Simulation summary

We ran DFT-r2SCAN on Cu3TaSe3S (R3m) and found that its hydrostatic pressure coefficient of the energy gap is -17.6 meV/GPa, its calculated bandgap volume deformation potential αV is 0.69 eV, its calculated slope of the minimum direct gap vs. ln(V/V0) is 0.89 eV and its modulus of hydrostatic compression is 39.1 GPa.
We ran r2SCAN+rVV10 on C2H5O3Re (P21/c) and found that its hydrostatic pressure coefficient of the energy gap is -81.2 meV/GPa, its calculated bandgap volume deformation potential αV is 1.08 eV, its calculated slope of the minimum direct gap vs. ln(V/V0) is 1.50 eV and its modulus of hydrostatic compression is 13.3 GPa.
When C18H8B2N4O4 (P-1) is calculated with r2SCAN+rVV10, the hydrostatic pressure coefficient of the energy gap is -59.2 meV/GPa, the calculated bandgap volume deformation potential αV is 0.70 eV, the calculated slope of the minimum direct gap vs. ln(V/V0) is -0.03 eV and the modulus of hydrostatic compression is 11.8 GPa.
We ran DFT-r2SCAN on K2TcF6 (P-3m1) and found that its hydrostatic pressure coefficient of the energy gap is -16.5 meV/GPa, its calculated bandgap volume deformation potential αV is 0.54 eV, its calculated slope of the minimum direct gap vs. ln(V/V0) is 0.42 eV, its logarithmic volume derivative of the magnetic moment is 0.01 and its modulus of hydrostatic compression is 32.8 GPa.